First-principles data

At the r2SCAN ΔSCF on r2SCAN+rVV10 geometries level, a V atom (in ClOV; bonded to O and Cl, and to 2 O of the surface) of the adsorbed product of the step O-VOCl2* + H → O-VOCl* + HCl (earlier: VOCl3 binds at O-H and loses Cl as HCl) on silanol-terminated SiO2 (α-cristobalite, (101) face) with 4.9 single ≡Si–OH sites per nm² (0.61 nm⁻² coverage) (remark: not checked against measurements; the product may have lower forms; less sure, as electrons probably drifted into a level that the hole pulls down; about the mean of a spin-split line; less sure for a transition metal in a compound) shows a V 2p3/2 XPS peak shift on the binding-energy scale (zero at V bonded to O and 3 Cl in gas-phase VOCl3) of -2.16 eV and a final-state (screening) contribution to the V 2p3/2 binding-energy shift relative to V bonded to O and 3 Cl in gaseous VOCl3 of -0.28 eV.